First-principles data

Compound & Space group & Theory & Enthalpy of formation [eV per atom] \\
\hline
Cd4 S3 & R$\bar{3}$m & r²SCAN & -0.5 \\
HfZr3Ti3Ga & P3m1 & PET-OMAD-S (machine-learned potential) & -0.1 \\